Computed values

[rMS-RPBEl] MnCoZn₂ (space group P4/mmm): volume = 13 Å³/atom
[PBEsol] Rb₂GeSe₂O₈ (space group R-3m) (remark: without LO-TO splitting): highest zone-center phonon = 927 cm-1
[MACE-MPA-0 (machine-learned potential)] Mo₄NbN₄ (space group I4/m): shear modulus (Hill average) = 79.44 GPa, Young's modulus (Hill average) = 219.5 GPa, elastic constant C11 = 469.2 GPa, elastic constant C12 = 236.9 GPa, elastic constant C13 = 186.8 GPa, elastic constant C33 = 624.9 GPa
[HSE06] KBi₂NbSe₆ (space group C2/m): calculated band gap = 0.6 eV